First-principles data

Crystal, Space group, Case, Theory, Remark, Maximum site-projected spin moment [Bohr magnetons]
NaV2O5, Pmmn, -, DFT-r2SCAN, -, 0.392
Mn2SrBaO6, P-6m2, spins alternating (0001) planes, MS2, -, 2.539
MoHfSr3O7, I4mm, -, DFT-PBE, doubtful, 0.560
Na2Co5Ge4O14, P-1, -, DFT-r2SCAN, -, 2.700
FeV3Zn2O8, C2/m, -, DFT-r2SCAN, -, 4.040
Ca3Co2Si4O14, Cm, -, DFT-r2SCAN, -, 3.030
FeLiNaF5, P-1, -, DFT-r2SCAN, -, 4.280
VMnFe4, P-6m2, +3% biaxial strain in the (0001) plane, rev-vdW-DF2, doubtful, 3.015